Calculated properties

| Formula | Space group | System | Method | Remark | Result |
|---|---|---|---|---|---|
| Mg2RuGa | P63/mmc, hexagonal | - | TM | - | density of states within about 0.2 eV of the Fermi energy 0.516 states/eV per atom |
| CrFe5Si2 | I4/mmm, tetragonal | constrained to the CrFe5Al2 lattice | r2SCAN | doubtful: the cell isn't fully relaxed | density of states within about 0.2 eV of the Fermi energy 0.622 states/eV per atom; electron spin polarization in an energy window around EF 14.36 %; maximum site-projected spin moment 2.969 Bohr magnetons |